HfTiSe2Te2 (P-3m1), neutral Te vacancy, 54-atom cell | DFT-LDA | density of states within about 0.4 eV of the Fermi level 0.571 states/eV per atom
(001)-oriented AuHgS surface (C2/m), 6.5 Å film | r2SCAN meta-GGA (remark: doubtful) | work function 4.83 eV
hexagonal YGaO3 (P63cm) | mBJ | theoretical widest gap near the Fermi level 5.093 eV | theoretical gap between filled and empty levels 5.093 eV
LiFeO3 (P1) | HISS (remark: not the ground state) | theoretical widest gap near the Fermi level 2.899 eV | theoretical gap between filled and empty levels 2.899 eV | largest spin moment on one atom 2.781 μB
SnSiC4N8 (P-43m) | B3PW91 | theoretical band gap 5.77 eV
(010)-oriented Nb2CoSi2 surface (C2/m), 3.7 Å film | r²SCAN+rVV10 | work function 4.57 eV
(001)-oriented YNi2Zn surface (Pmma), 6.5 Å film | DFT (PBEsol) | density of states within about 0.2 eV of the Fermi level 0.618 states/eV per atom
SnGe9Si6 (R3m) | r2SCAN meta-GGA | lattice constant a 3.985 Å | lattice constant c 78.21 Å
MgNb2Ir3 (P4/mmm), (110) surface, 8.2 Å film | optB88-vdW | work function 4.76 eV
(001)-oriented Au2Ag8In surface (C2/m), 6.2 Å film | AM05 | density of states within about 0.2 eV of the Fermi level 0.337 states/eV per atom
Ca3La5 (P4/mmm), neutral point defect V_Ca (next to 12 Ca), 32-atom cell, La-rich | PET-OMAD-S (machine-learned potential) | formation energy 0.66 eV
VNi2Al3 (P4/mmm) | r2SCAN meta-GGA | lattice constant a 2.777 Å | lattice constant c 9.729 Å